Computed values

With r²SCAN+rVV10, we obtain for Pd11Ge2Te2 in Fd-3m, no. 227 a ΔH_f of -0.38 eV/atom.
Calculations on Cd2Cr3IrS8 in R-3m with DFT (r2SCAN) yield a V/N of 19.3 Å^3/atom.
Calculations on Ge2TeS in P63mc with DFT (r2SCAN) yield a ΔH_f of -0.12 eV/atom.
With DFT (r2SCAN), we obtain for YBi3O6 in R3, no. 146 a density ρ of 7.90 g/cm3, a decomposition energy (negative if stable) of 40 meV atom⁻¹ and a cohesive energy E_c of 4.71 eV/atom.
With DFT (r2SCAN), we obtain for the (110) surface of ScAlGeO5 in Pbam a specific surface energy of 1.28 J m-2.
Calculations on Sr4CuTa3O12 in P2_1/c, no. 14 with DFT (r2SCAN) yield a V/N of 13.1 Å^3/atom.
Calculations on CoBO3 in R-3c, no. 167 with DFT (r2SCAN) yield a V/N of 7.8 Å^3/atom.
With DFT (r2SCAN), we obtain for HoNiSi2 in Immm a V/N of 15.9 Å^3/atom.